At the r²SCAN level, a (100)-oriented N-melilite La₂Si₃N₄O₃ surface (11.7 Å thick) (remark: doubtful: it includes the strain energy of another functional's geometry) shows a γ_surf of 2.38 J/m^2.